Task: estimate the r2SCAN result for Ca4ZnGa3(0 0 1) in Pmm2 (terminated by Ca over Ga, Ga, Ca, Ca and Zn).
Answer: WF 2.70 eV

Task: estimate the r2SCAN result for anti-NiAs-type NbN(0001) (terminated by half a layer of Nb over N).
Answer: γ_surf 3.25 J m⁻²